Compound & System & Functional & Remark & ¹⁷O quadrupole coupling C_Q (eQV_zz/h) [MHz] \\
\hline
amorphous InGaZnO4 & O atom (bonded to 1 In, 1 Ga and 2 Zn; 3.04 Å from the defect) at interstitial H (charge -1; as H on metal; nearest metals Zn at 1.6 Å, Zn at 1.7 Å, In at 3.2 Å, In at 3.2 Å and Ga at 3.3 Å) & LAK on r²SCAN geometries & such values missed their lab check; a learned potential made the glass; usually not the lowest form at this charge & 2.56 \\